Calculated properties

crystal & symmetry & case & method & electron work function [eV] \\
\hline
TiCuGeSi & P4/nmm & (100) surface, 5.4 Å film & PBEsol & 4.46 \\